ThRu3B2 [P6/mmm] | DFT-r2SCAN | magnetization M: 0.0 Bohr magnetons per atom
Cs3PtI [R-3] | DFT-PBE | magnetization M: 0.0 Bohr magnetons per atom
cubic perovskite LiBaF3 | r²SCAN0 | magnetization M: 0.0 Bohr magnetons per atom
pyrochlore Y2Ru2O7 | DFT-r2SCAN (remark: the magnetic order is undecided) | magnetization M: 0.0 Bohr magnetons per atom
Ge2H3I2Cl [P1] | rev-vdW-DF2 | magnetization M: 0.0 Bohr magnetons per atom
K3VBr5 [P63/mcm] | r²SCAN+U | magnetization M: 0.0 Bohr magnetons per atom
Th3U2Pd2Pt13 [C2/m] | r²SCAN+rVV10 (remark: the magnetic order is undecided) | magnetization M: 0.2 Bohr magnetons per atom
Lu2Co2AlSi3 [Cm] | DFT-r2SCAN | magnetization M: 0.0 Bohr magnetons per atom
AgHgSI [P2221] | DFT-r2SCAN | magnetization M: 0.0 Bohr magnetons per atom
Ca2NiF7 [C2/m] | r²SCAN+U | magnetization M: 0.0 Bohr magnetons per atom
ZrCdAl2 [P4/mmm] | DFT-r2SCAN | magnetization M: 0.0 Bohr magnetons per atom
spinel CdFe2O4 [Fd-3m] | DFT-r2SCAN | magnetization M: 0.0 Bohr magnetons per atom
NbMnAs [Pnma] | DFT (LDA) (remark: the magnetic order is undecided) | magnetization M: 0.3 Bohr magnetons per atom
TbIrBi [P63mc] | DFT-r2SCAN (remark: 4f moments left out) | magnetization M: 0.0 Bohr magnetons per atom
BaSrCaWO6 [Cm] | DFT-r2SCAN | magnetization M: 0.0 Bohr magnetons per atom
bixbyite Al2O3 [Ia-3] | DFT-HSE06 | magnetization M: 0.0 Bohr magnetons per atom
TlReOCl5 [C2] | r²SCAN+rVV10 | magnetization M: 0.0 Bohr magnetons per atom
Ta2Te3 [C2/m] | DFT-r2SCAN | magnetization M: 0.0 Bohr magnetons per atom
Cd2Mn5Fe2S10 [C2] | r²SCAN+rVV10 | magnetization M: 0.8 Bohr magnetons per atom
Mn2OsO6 [C2] | DFT-r2SCAN (remark: the magnetic order is undecided) | magnetization M: 0.0 Bohr magnetons per atom
LiAlS2 [P212121] | DFT-r2SCAN | magnetization M: 0.0 Bohr magnetons per atom
NiCoO4 [P2/m] | DFT-r2SCAN | magnetization M: 0.0 Bohr magnetons per atom
Mg2CoFe3O6 [C2/m] | r²SCAN+U | magnetization M: 0.0 Bohr magnetons per atom
La2SeS2 [P-3m1] | DFT-r2SCAN | magnetization M: 0.0 Bohr magnetons per atom